We ran DFT-PBE on a (101) slab of Ni₂CsSe₂ (I4/mmm, tetragonal) (remark: perhaps lowered by a distortion) and found that its surface energy γ is 0.23 J/m².
When a (11-20) slab of Ga₂MgGeO₆ (R3, rhombohedral) (against: GaAs) is calculated with HSE06, with the vacuum from r²SCAN+rVV10, the ionization energy (HSE06) is 9.14 eV and the depth of the HSE06 conduction band minimum below the vacuum level is 4.25 eV.
When Ti₂PbSrO₆ (R3, rhombohedral) is calculated with DD-r²SCANH with spin-orbit coupling, the energy by which the lowest direct gap exceeds the band gap with the DD-r2SCANH functional is 0.20 eV.
We ran the DFT code (rVV10) on LAU-type SiO2 at 385 K and 3 bar (20% Xe in Kr, emptied to 0.02 bar) and found that its working capacity Δq is 1.16 mmol/g.
When Ca2BeF6 (C2/c) is calculated with DD-r²SCANH, the energy by which the lowest direct gap exceeds the band gap with the DD-r2SCANH functional is 0.11 eV.
We ran the study of a defect (r²SCAN, against HSE06's band edges) on La on Th's site in Th5O6Se4 (I4/mmm) and found that its defect formation energy (DFE) with E_F at the center of the band gap, under defect-favoring growth conditions is -0.01 eV.
We ran r²SCAN+rVV10 on a (010) slab of Hg₄Se₃S₅O₂₈ (P1, triclinic) and found that its semilocal IP is 8.81 eV and its semilocal electron affinity χ = E_vac − E_C is 6.10 eV.
We ran the learned potential PET-MAD (on structures that it relaxed and DFT didn't) on pyrochlore cadmium pyroantimonate (ion: Cu, by: interstitial) and found that its Cu interstitial migration barrier (MLIP) is 2.29 eV and its energy barrier for interstitial copper migration in three dimensions from a machine-learned interatomic potential is 2.29 eV.